First-principles data

monoclinic PtN2S2 (space group C2/m) | r2SCAN+rVV10 | volume 19.9 Å³/atom
monoclinic Ca12P5N2 (space group C2/m) | r2SCAN+rVV10 | minimum Ca–N interatomic distance 2.40 Å | minimum Ca–P interatomic distance 2.87 Å
rhombohedral YCu3Se3 (space group R-3) | r²SCAN | electronic band gap at the r2SCAN level without SOC 1.37 eV [measured: YCu3Se3 (trigonal, P-3): band gap = 0.88 eV (thermal gap from conductivity)]
Sr3RhGe3 (space group Cmcm) | r²SCAN | volume 25.1 Å³/atom
monoclinic WGeAs (space group C2/m) | r²SCAN | real part of the relative permittivity at 633 nm 19 | imaginary permittivity ε″ at 633 nm 13
triclinic NiSeO2 (space group P1) | r2SCAN+U | separation of the two highest valence bands in the VBM spin channel 0.13 eV
tetragonal RhPd6Au (space group P4/mmm) | r²SCAN | DOS at E_F 1.04 per eV per atom
monoclinic Rh6Ir2Cu (space group C2/m) | r²SCAN | average net Bader charge per Rh atom 0.01 e | average net Bader charge per Ir atom -0.18 e | average net Bader charge per Cu atom 0.28 e